Simulation summary

[PBEsol at r2SCAN's lattice] C (Fd-3m), interstitial O atom (O(i)), C2 geometry, q = 0: average distance between the defect O atom and 2 neighboring C atoms = 1.272 angstrom